DFT results

[r2SCAN] Al₂W₉Si (space group P3̄c1, #165): reflectance at 58.4 nm by TDDFT = 35.6 %, reflectance at 30.4 nm by TDDFT = 0.33 %, depth of absorption at 58.4 nm by TDDFT = 8.0 nm, depth of absorption at 30.4 nm by TDDFT = 25.1 nm
[LDA] Ta₂SrKO₆ (space group P4/mmm, #123): reflectance at 58.4 nm by TDDFT = 5.8 %, reflectance at 30.4 nm by TDDFT = 2.38 %, depth of absorption at 58.4 nm by TDDFT = 9.1 nm, depth of absorption at 30.4 nm by TDDFT = 9.3 nm
[LDA] CsRbS8 (space group C2): reflectance at 58.4 nm by TDDFT = 4.8 %, reflectance at 30.4 nm by TDDFT = 0.18 %, depth of absorption at 58.4 nm by TDDFT = 17.2 nm, depth of absorption at 30.4 nm by TDDFT = 172.4 nm, depth of absorption at 30.4 nm over that at 58.4 nm = 10.0
[r2SCAN] LiCl₃ (space group Pnma, #62): reflectance at 58.4 nm by TDDFT = 7.0 %, reflectance at 30.4 nm by TDDFT = 0.23 %, depth of absorption at 58.4 nm by TDDFT = 11.9 nm, depth of absorption at 30.4 nm by TDDFT = 354.4 nm, depth of absorption at 30.4 nm over that at 58.4 nm = 29.9
[r2SCAN] Os₉Ru₃B₁₄H₂ (space group P3m1, #156): reflectance at 58.4 nm by TDDFT = 40.8 %, reflectance at 30.4 nm by TDDFT = 1.72 %, depth of absorption at 58.4 nm by TDDFT = 4.7 nm, depth of absorption at 30.4 nm by TDDFT = 20.6 nm
[r2SCAN] Ir₇Co₂C (space group P3̄m1, #164): reflectance at 58.4 nm by TDDFT = 29.1 %, reflectance at 30.4 nm by TDDFT = 2.76 %, depth of absorption at 58.4 nm by TDDFT = 3.7 nm, depth of absorption at 30.4 nm by TDDFT = 13.1 nm
[LDA] AlB2-type NbB2 (space group P6/mmm): reflectance at 58.4 nm by TDDFT = 35.2 %, reflectance at 30.4 nm by TDDFT = 3.11 %, depth of absorption at 58.4 nm by TDDFT = 7.7 nm, depth of absorption at 30.4 nm by TDDFT = 8.6 nm
[r2SCAN] Al₂RuRe₈Si₃ (space group P4/mmm, #123): reflectance at 58.4 nm by TDDFT = 36.8 %, reflectance at 30.4 nm by TDDFT = 0.45 %, depth of absorption at 58.4 nm by TDDFT = 5.9 nm
[r2SCAN] Al₃NbB₈ (space group P6/mmm, #191): reflectance at 58.4 nm by TDDFT = 34.6 %, reflectance at 30.4 nm by TDDFT = 0.72 %, depth of absorption at 58.4 nm by TDDFT = 9.8 nm, depth of absorption at 30.4 nm by TDDFT = 28.9 nm
[LDA] Cs₂SiCl₆ (space group Fm3̄m, #225): reflectance at 58.4 nm by TDDFT = 10.6 %, reflectance at 30.4 nm by TDDFT = 0.36 %, depth of absorption at 58.4 nm by TDDFT = 11.4 nm, depth of absorption at 30.4 nm by TDDFT = 162.6 nm, depth of absorption at 30.4 nm over that at 58.4 nm = 14.3
[r2SCAN] Ba2CoS3 (space group Pnma): reflectance at 58.4 nm by TDDFT = 13.1 %, reflectance at 30.4 nm by TDDFT = 0.48 %, depth of absorption at 58.4 nm by TDDFT = 7.6 nm, depth of absorption at 30.4 nm by TDDFT = 69.9 nm, depth of absorption at 30.4 nm over that at 58.4 nm = 9.2
[r2SCAN] Be₄PtIr₄Tc (space group P4/mmm, #123): reflectance at 58.4 nm by TDDFT = 30.9 %, reflectance at 30.4 nm by TDDFT = 1.53 %, depth of absorption at 58.4 nm by TDDFT = 4.9 nm, depth of absorption at 30.4 nm by TDDFT = 16.9 nm